DFT-HSE06 run on Mg2TiAu3(110) (space group No. 123), 6.7 Å thin film finished: DOS near E_F (about ±0.2 eV) = 0.359 states/eV per atom, largest on-site spin moment = 1.337 Bohr magnetons
DFT-r2SCAN run on TaNiGa(11-20) (space group No. 187), 4.1 Å thin film finished: DOS near E_F (about ±0.2 eV) = 0.850 states/eV per atom
DFT-PBEsol run on TiNbSb (space group I4mm) finished: DOS near E_F (about ±0.2 eV) = 0.619 states/eV per atom, ⟨v_F⟩ = 3.711 10⁵ m/s, VRH shear modulus G = 83.42 GPa, Young's modulus (Voigt–Reuss–Hill average) = 211.5 GPa, single-crystal elastic constant C11 = 232.9 GPa, single-crystal elastic constant C12 = 111.7 GPa
DFT-PBEsol run on TiCu4 (space group I4/m), (100) surface, 5.8 Å film finished: DOS near E_F (about ±0.2 eV) = 0.855 states/eV per atom
r²SCAN+rVV10 run on SnGe2 (space group No. 74) finished: DOS near E_F (about ±0.2 eV) = 0.053 states/eV per atom
HISS run on MnCo4Ge6(001) (space group No. 121), 4.3 Å thin film finished: DOS near E_F (about ±0.2 eV) = 0.202 states/eV per atom, spin polarization near the Fermi level = 16.58 %, largest on-site spin moment = 4.677 Bohr magnetons
DFT-r2SCAN run on YSc2Pd3(110) (space group No. 123), 7.1 Å thin film finished: DOS near E_F (about ±0.2 eV) = 0.648 states/eV per atom
DFT-r2SCAN run on η-AuSn4(001) (space group No. 68), 13.0 Å thin film (remark: doubtful) finished: DOS near E_F (about ±0.2 eV) = 0.403 states/eV per atom
DFT-r2SCAN run on WRh4Pt4(001) (space group No. 139), 7.8 Å thin film finished: DOS near E_F (about ±0.2 eV) = 1.026 states/eV per atom
DFT-HSE06 run on Zr2NbCN2(11-20) (space group No. 164), 9.6 Å thin film finished: DOS near E_F (about ±0.2 eV) = 0.252 states/eV per atom
HISS run on Fe2CoNi (space group No. 160) finished: DOS near E_F (about ±0.2 eV) = 0.337 states/eV per atom, spin polarization near the Fermi level = -41.06 %, largest on-site spin moment = 3.133 Bohr magnetons
DFT-PBEsol run on CuIn3(110) (space group No. 11), 3.5 Å thin film finished: DOS near E_F (about ±0.2 eV) = 0.575 states/eV per atom
DFT (LDA) run on Sb5Se5S2(100) (space group No. 12), 13.1 Å thin film finished: DOS near E_F (about ±0.2 eV) = 0.216 states/eV per atom
DFT-r2SCAN run on TiTe4, film, in (110) orientation,, ~14 Å thick finished: DOS near E_F (about ±0.2 eV) = 0.284 states/eV per atom
DFT-r2SCAN run on Y2GaSi2 (space group No. 71) finished: DOS near E_F (about ±0.2 eV) = 0.443 states/eV per atom
TASK run on MgAgF4(001) (space group No. 14), 5.4 Å thin film finished: DOS near E_F (about ±0.2 eV) = 0.823 states/eV per atom
optB88-vdW run on Ti2MoSb (space group P4/mmm), (110) surface, 7.2 Å film finished: DOS near E_F (about ±0.2 eV) = 0.963 states/eV per atom
mBEEF run on BaAg3Sb2(110) (space group No. 12), 13.2 Å thin film finished: DOS near E_F (about ±0.2 eV) = 0.193 states/eV per atom
DFT-r2SCAN run on MnPtCuAl (space group No. 216) finished: DOS near E_F (about ±0.2 eV) = 0.365 states/eV per atom, ⟨v_F⟩ = 7.932 10⁵ m/s, spin polarization near the Fermi level = -17.99 %, VRH shear modulus G = 41.26 GPa, Young's modulus (Voigt–Reuss–Hill average) = 114.0 GPa, single-crystal elastic constant C11 = 172.6 GPa
DFT-PBEsol run on Ti4SiBi2, film, in (101) orientation,, ca. 9 Å thick, in the ordered crystal's own setting, outermost Ti sites occupied by Hf finished: DOS near E_F (about ±0.2 eV) = 1.190 states/eV per atom
DFT-r2SCAN run on In2Ge(110) (space group No. 225), 4.8 Å thin film (remark: doubtful) finished: DOS near E_F (about ±0.2 eV) = 0.714 states/eV per atom
DFT-PBEsol run on BaAuAgGe2 (space group I-4m2) finished: DOS near E_F (about ±0.2 eV) = 0.355 states/eV per atom, VRH shear modulus G = 35.64 GPa, Young's modulus (Voigt–Reuss–Hill average) = 91.81 GPa, single-crystal elastic constant C11 = 126.5 GPa, single-crystal elastic constant C12 = 31.16 GPa, single-crystal elastic constant C13 = 55.75 GPa
DFT-HSE06 run on ScHfP2 (space group I41/amd), (110) surface, 3.7 Å film (remark: doubtful) finished: DOS near E_F (about ±0.2 eV) = 0.367 states/eV per atom
AM05 run on La2Sc2BiSb (space group No. 107) finished: DOS near E_F (about ±0.2 eV) = 1.468 states/eV per atom, VRH shear modulus G = 31.23 GPa, Young's modulus (Voigt–Reuss–Hill average) = 80.40 GPa, single-crystal elastic constant C11 = 93.76 GPa, single-crystal elastic constant C12 = 51.54 GPa, single-crystal elastic constant C13 = 40.44 GPa